First-principles data

[r²SCAN] Co4Fe (I4/m, No. 87), (2 1 0)-oriented surface: work function φ = 4.60 eV
[HSE06] strontium nitrate (Pa-3, No. 205): net magnetic moment μ = 0.00 μ_B/atom
[r²SCAN] ZrHfN (P3m1, No. 156): atomic volume = 15.9 A^3/atom
[r²SCAN] half-Heusler FeTiSb, (1 0 0)-oriented surface: work function φ = 3.31 eV
[r2SCAN, against HSE06's band edges] K2Te5 (C2/m, No. 12), H at an interstitial site: formation energy of H_i⁺ at the VBM = 1.22 eV
[r2SCAN+rVV10] MgZnS2 (P-4m2), neutral Zn vacancy, Zn-rich: formation energy E_f = 4.99 eV
[RPBE] Rh3Ca2Si (R-3m, No. 166), (0001)-oriented surface (remark: on (0001), next to Ca and Rh): dissociative adsorption barrier of gas-phase N2 (RPBE) = 1.01 eV, activation barrier E_a for N2(ads) dissociation calculated with the RPBE functional = 1.36 eV, DFT-RPBE transition state energy for dissociative chemisorption of N2 = 1.01 eV
[r²SCAN] ZrNbW (Imma): D_calc = 10.56 g/cm3, decomposition energy (negative if stable) = 37 meV per atom, cohesive energy (E_coh) = 6.73 eV atom⁻¹, total DOS at the Fermi energy = 1.01 per eV per atom
[r²SCAN] PaSbO5 (C2/c, No. 15): single-particle level of the hole polaron measured from the VBM = 1.29 eV, self-trapping energy E_ST of a hole = 0.37 eV
[r²SCAN] Ca3CoScO6 (R-3c), (11-20) surface, no spin: ionization energy = 3.40 eV
[r²SCAN] Ni3Ge4 (C2/m, No. 12): D_calc = 7.88 g/cm3, decomposition energy (negative if stable) = 35 meV per atom, cohesive energy (E_coh) = 4.39 eV atom⁻¹, total DOS at the Fermi energy = 0.41 per eV per atom
[r2SCAN+U] TaCuO3 (R-3, No. 148): average surface energy of the equilibrium crystal shape = 0.47 J m-2, area fraction of the dominant facet family in the Wulff shape = 53 %, flatness of the equilibrium crystal shape = 3.396, particle elongation (Gibbs–Wulff construction) = 1, Wadell sphericity of the Wulff polyhedron = 0.74, E_form (5 nm NP) = -2.251 eV atom⁻¹
[r²SCAN] AgNaGeO3 (P2_12_12_1, No. 19): calculated energy band gap = 1.81 eV
[derived from a search for surface states (r2SCAN)] Ti3GeO8 (C222, No. 21) (remark: may differ on a face or cut of like energy): surface-to-bulk band gap ratio (semilocal DFT) = 92 %
[r²SCAN] Mg4Ni (I4/m): heat of formation = -0.05 eV atom⁻¹
[r2SCAN+U] MgMnF6 (R-3), (01-12) surface: specific surface energy = 0.43 J m-2
[r²SCAN] Al4GeS4 (F-43m, No. 216), neutral S vacancy defect, in the sulfur-rich limit: formation energy E_f = 3.66 eV
[r²SCAN] CdSr4O5 (I4/m, No. 87): net magnetic moment μ = 0.00 μ_B/atom
[r²SCAN] SrCaSn2 (Pmma): heat of formation = -0.76 eV atom⁻¹
[DFT (r2SCAN)] cubic FeCsO2, start: r²SCAN: r²SCAN bandgap before the G₀W₀ correction = 3.03 eV
[r2SCAN+rVV10] Pd3Te4 (C2/m, No. 12): particle elongation (Gibbs–Wulff construction) = 1.15, flatness of the equilibrium crystal shape = 1.278, area fraction of the dominant facet family in the Wulff shape = 22 %, average surface energy of the equilibrium crystal shape = 0.55 J m-2, E_form (5 nm NP) = -0.249 eV atom⁻¹, Wadell sphericity of the Wulff polyhedron = 0.92
[a hydrogen-like model (on r2SCAN+rVV10's band mass)] Cd2Hg2MgSe5 (I-4m2, No. 119), H at an interstitial site (remark: a hydrogen-like estimate): distance of the deepest charge transition level from the closer band edge = 0.01 eV, donor level below the CBM = 0.01 eV
[G0W0@r2SCAN] Al3AgCs2F12 (R-3m, No. 166): calculated E_g (G0W0) = 7.97 eV
[r²SCAN] DyAsO4 (I41/amd): shear modulus μ = 62 GPa, Young modulus = 162 GPa